Crystal; Space group; System; Functional; Remark; Result
MoSi2; I4/mmm; C11b-type structure, fully relaxed shear deformation in the (013)[100] system; r2SCAN; -; "relative change in shear-plane spacing at 20% shear strain 3.5 %; relative change in shear-plane spacing at 21% shear strain 3.9 %; relative change in shear-plane spacing at 21.9% shear strain 4.2 %; relative change in shear-plane spacing at 22.8% shear strain 4.5 %; relative change in shear-plane spacing at 24.5% shear strain 5.3 %"
B substituting for Si at the (011) twin boundary in MnP-type NiSi; -; 3.01 solute atoms per nm²; r2SCAN + Landauer transport; "this method missed its lab check on pure metals' clean boundaries; may not be converged"; "solute contribution to the specific grain boundary resistance 0.060 fΩ m²; areal resistance 1.90 fΩ m²; mean electron reflectivity 51.7 %; area-normalised Landauer conductance, G/A 0.2722 ×10¹⁵ S/m²"
cluster of 6 Rh atoms on the bare NiAl(110) surface; -; lowest-energy structure found, unreacted with the surface; r2SCAN+rVV10; "this method missed its lab check; a larger cell may hold a lower, longer shape"; "cluster binding energy per atom vs. separated adatoms on the surface (positive = bound) 0.48 eV; energy to remove one atom from the cluster as an isolated adatom 0.82 eV; energy per atom relative to the bulk metal 0.71 eV; per-atom atomisation energy of the adsorbed cluster into gas-phase atoms, leaving the clean slab 5.08 eV; ΔE of fission into supported clusters of size 4 and 2 1.17 eV; ΔE of fission into supported clusters of size 3 and 3 0.98 eV"
CH3C(CH2)(CH3)N(ads) → CH3C(CH3)N(ads) + CH2(ads) on Mo3Si(110) with Si termination; -; -; rev-vdW-DF2; not checked against measurements; ΔE_rxn (species adsorbed separately) 0.57 eV
tetragonal (P42/nmc) ZrO2 with La on 6.25% of the cation sites and Nb on 6.25% of the cation sites; -; clamped to the polar phase's (001) plane at -2% biaxial strain, in its own lowest orientation, one quasi-random Zr28La2Nb2O64 cell; r2SCAN; not checked against measurements; "min(a_pc, b_pc, c_pc) 5.006 Å; intermediate pseudo-cubic cell parameter 5.206 Å; longest pseudocubic axis 5.268 Å"
m-ZrO2; -; La_Zr, most favourable atomic arrangement for each defect charge; r2SCAN; not checked against measurements; "lowest principal value of the defect elastic dipole, q = -1, Fermi energy at the valence-band maximum (expansion positive) 11.0 eV; median eigenvalue of P_ij for q = -1 and E_F = E_v (positive = lattice expansion) 18.4 eV; largest eigenvalue of the defect force-dipole tensor at charge -1, with the Fermi level at the valence band edge (positive when the defect expands the lattice) 23.1 eV"
SiH2/monolayer MoS2, freestanding; -; associative (non-dissociative) adsorption at 0.72 nm⁻²; rev-vdW-DF2//r2SCAN+rVV10; not checked against measurements; ΔE_ads (negative means binding) -1.13 eV
otherwise H-covered Si(001)-2×1, with one Ga atom as the first atom's partner in its dimer; -; reaction Cl* + H* → HCl(g) (recombinative desorption) at neighbouring atoms of two dimers in one row (Si-Cl and Si-H), no H on Ga, 2.36 nm² cell; r2SCAN+rVV10; "this method missed its lab check on barriers; a lower path may exist"; "forward reaction barrier, E_a,fwd 2.96 eV; E_a,rev (from adsorbed products) 0.12 eV; E_a,overall incl. desorption (largest energy increase from any state to a later one) 3.09 eV"
lone iridium atom on a free-standing one-layer 1H-MoSe2 membrane with a small pore of two neighbouring missing Se columns; -; -; rev-vdW-DF2 on r2SCAN+rVV10 geometries; the same calculation in r2SCAN+rVV10 missed its lab check; "maximum binding energy over all sites, relative to the free atom (positive = bound) 6.78 eV; E_TS − E_free atom for penetration through the sheet -6.37 eV; ΔE_min (ref. adatom on pristine sheet) -3.62 eV; energy at the top of the pass-through path measured from the adatom state on the pristine monolayer -3.21 eV"
amorphous In-Ga-Zn oxide (In:Ga:Zn = 2:3:1); -; "O atom (bonded to 2 In, 1 Ga and 1 Zn; 2.80 Å from the defect) at an O vacancy holding one H (charge -1; as H on metal; the missing O was bonded to 1 In and 2 Ga; nearest metals Ga at 1.8 Å, Ga at 1.8 Å, In at 2.1 Å, Ga at 3.6 Å and Ga at 3.6 Å)"; r2SCAN; "such values missed their lab check; a learned potential made the glass; it may ionize in a larger cell; metals trap two of the electrons, and in HSE06 such forms are almost never as stable as charge +1"; "electric quadrupole coupling constant C_Q of the O-17 nucleus 2.97 MHz; quadrupole asymmetry parameter η 0.67"
bare Ru(0001); -; "reaction Hf(MeCp)2Me(OMe) → C14H19HfO* + H* (by C-H scission; Hf(MeCp)2Me(OMe) = methoxo(methyl)bis(methylcyclopentadienyl)hafnium) at a full inhibitor layer of butanal (bound by butanal → C4H7O* + ½ H2; 3.8 per nm²), 1.57 nm² cell, gas at 10 Pa"; transition-state theory on optB88-vdW//r2SCAN+rVV10; "not checked against measurements; a product has no bond to the surface, and might desorb; assumes that the H is carried off; the inhibitors move aside, over an unknown barrier; with estimated vibrations"; "log10 of the site-normalised net rate (s⁻¹) at 150 °C, parallel reactions not considered -11.6; log10 of the site-normalised net rate (s⁻¹) at 250 °C, parallel reactions not considered -10.3; log10 of the site-normalised net rate (s⁻¹) at 350 °C, parallel reactions not considered -9.3"
bare TiN (100) substrate; -; O atom (bonded to H and C, and to Ti of the surface) of intact adsorbed MeOH, adsorbate coverage of 0.86 per nm²; r2SCAN ΔSCF on r2SCAN+rVV10 geometries; not checked against measurements; "core-level O 1s binding-energy shift (relative to O bonded to H and C in gaseous MeOH, after adding the adsorbate-free surface's work function) -1.94 eV; initial-state part of the O 1s shift (relative to O bonded to H and C in gaseous MeOH, after adding the adsorbate-free surface's work function) 1.35 eV; final-state (screening) part of the O 1s shift (relative to O bonded to H and C in gaseous MeOH, after adding the adsorbate-free surface's work function) -3.29 eV"
transformation of H2SO4 + Ge(OH)3(OSiH3) into S(O)2(OH)(OGe(OH)3) + SiH3(OH) with H2O as the solvent; -; un-ionized molecules at 1 M in pure water, without explicit solvation; ωB97M-V/C-PCM//B3LYP-D4; checked against only a few measurements; Gibbs free energy of reaction at 25 °C 11.5 kJ/mol
polar orthorhombic (Pca21) HfO2 with Ti on 6.25% of the cation sites; -; clamped to the polar phase's (001) plane at +3% biaxial strain, in its own lowest orientation, one quasi-random Hf30Ti2O64 cell; PBEsol; not checked against measurements; relative energy ΔE (vs. monoclinic film) 101.1 meV per formula unit
indium zinc oxide (amorphous, 1 In per 1 Zn); -; O atom (bonded to 3 In and 1 Zn at 2.01 to 2.32 Å), defect-free quenched configuration #1; r2SCAN with semicore states; "such values missed their lab check; a learned potential made the glass"; electric quadrupole coupling constant C_Q of the O-17 nucleus 2.75 MHz
diamond-cubic Ge; Fd-3m; As on Ge's site next to interstitial H, at the measured lattice, charge 0, atom: Ge with 3 Ge at 2.44 to 2.46 Å and 1 As at 2.47 Å, 2.5 Å from the defect; HSE06 ΔSCF on r2SCAN geometries; "such values missed their lab check; one k-point can split like atoms by about 0.3 eV"; ΔE_B(Ge 2p) relative to the perfect crystal 0.19 eV